{"formula": "cubic K3CoF6", "sg": "Fm-3m, no. 225", "case": "ε_biax = +3% in the (001) plane", "xc": "DFT (PBEsol)", "calculated bandgap [eV]": 0.00}